Calculated properties

Within r²SCAN+rVV10, one Kr atom in a-GeS2 (closest guest–host pair Kr···S at 3.10 Å, in one cell's bottleneck centred 2.32 Å from the nearest atom of the glass without the guest) (remark: not checked against measurements; a learned potential made the glass) is found to have a permeation energy barrier ΔE_perm (top of the easiest pathway through the glass, with the free gas as zero) of 0.66 eV, an ETS − E_min for diffusion (TS: highest point of the easiest path through the glass, min: lowest-energy site) of 0.99 eV and a ZPE correction to the permeation barrier of 0.01 eV.
One NH3 molecule in a-As2Se3 (closest guest–host pair N···As at 2.48 Å, in one cell's bottleneck centred 2.09 Å from the nearest atom of the glass without the guest) was studied in PBE0-D3(BJ) on r²SCAN+rVV10 geometries (remark: not checked against measurements; a learned potential made the glass; a lower path may be missing), where its permeation energy barrier ΔE_perm (top of the easiest pathway through the glass, with the free gas as zero) equals 0.03 eV.
Within rev-vdW-DF2 on r²SCAN+rVV10 geometries, one Ne atom in amorphous MgAl2O4 (remark: not checked against measurements; a learned potential made the glass) is found to have an energy barrier for permeation from the gas phase to the highest saddle point on the most favourable path through the glass, median across 5 simulation cells of 2.51 eV and a 5-cell median of the bottleneck energy on the easiest diffusion path through the glass, relative to the most stable site of 2.22 eV.
Within PBE0-D3(BJ) on r²SCAN+rVV10 geometries, one N2 molecule in a-HfAl2O5 (at one cell's bottleneck, in a ring of 4 Al, 2 Hf and 6 O atoms, centred 1.58 Å from the nearest atom of the undisturbed glass, closest contact N to O 2.06 Å) (remark: not checked against measurements; a learned potential made the glass; bonds of the glass change; for the intact gas, which may also react with the glass; the gas is partly an ion, which semilocal DFT favours; one of the path's saddles is unconfirmed, so the barrier may be too low; a lower path may be missing) is found to have a permeation energy barrier ΔE_perm (top of the easiest pathway through the glass, with the free gas as zero) of 5.60 eV and an ETS − E_min for diffusion (TS: highest point of the easiest path through the glass, min: lowest-energy site) of 3.75 eV.